* tetragonal CsAuI3 (I4/mmm, tetragonal): SevenNet-l3i5 (machine-learned potential) energy of formation -0.84 eV/atom
* Cd2Zn3S3Te2 (R3m, rhombohedral): DFT-HSE06 calculated widest gap near the Fermi level 1.397 eV, calculated gap between filled and empty levels 1.397 eV